Task: estimate the r2SCAN+rVV10 result for the etch step (*Ge)2(*GeH)Ge• + SF4(g) → (*Ge)2(*GeH)GeF + SF3(g) (the dangling bond taking F from SF4) on dimerized Ge(100)-(2×1) with one terminal Ge-H bond per dimer atom (1.28 nm² cell) (remark: a structure isn't fully relaxed).
Answer: d(Ge–F) of the new bond in the product 1.77 angstrom